DFT results

Calculations on the reaction Al(Me-amd)(CH3)2* → Al(CH3)2* + Me-amd* on Ru(10-11) (Me-amd: N,N'-dimethylacetamidinate) with harmonic transition-state theory on rev-vdW-DF2 (remark: this method missed its lab check on barriers) yield a log10 of the forward rate constant in s⁻¹ (200 °C) of 9.1, a log10 of the forward rate constant in s⁻¹ (300 °C) of 9.8, a log10 of the forward rate constant in s⁻¹ (400 °C) of 10.3, a log10 of the backward rate constant in s⁻¹ (300 °C, per site at unit coverages) of 5.9 and a log10 of the reaction probability per collision from the gas (300 °C) of 0.0.

Calculations on an isolated neutral Si–Ta atom pair (lowest electronic state found, spin-unrestricted) with scalar-relativistic MP2 (remark: less sure, as one determinant describes the pair poorly; unlike r2SCAN's) yield a net number of unpaired spins (1.8 Å apart) of 1.

With rev-vdW-DF2, we obtain for an ordered monolayer of the phosphonic acid C12H11O3P (R-PO(OH)2 → RPO3H* + H*, R = biphenyl-4-yl, H* on a surface anion) on WO3(001) (monoclinic, clean surface) (1.84 molecules per nm², 1 per cell) (remark: protons moved, so the layer isn't quite the equation's product) a mean number of bonds to the surface of 1 per molecule and a bond length from the molecule's O to the surface's W of 2.13 Å.

With DFT-LDA, we obtain for polar orthorhombic (Pca21) Hf0.5Zr0.5O2 with Er on 6.25% of the cation sites and compensating vacancies on 1.56% of the O sites (stress-free, one quasi-random Hf15Zr15Er2O63 cell, single domain, axis 1 the long one and 3 along the polarization as counted from fluorite) (remark: not checked against measurements) an elastic constant C11 of 396 GPa, an elastic constant C22 of 391 GPa, an elastic constant C33 of 380 GPa, an elastic constant C23 of 135 GPa, an elastic constant C13 of 133 GPa and an elastic constant C12 of 167 GPa.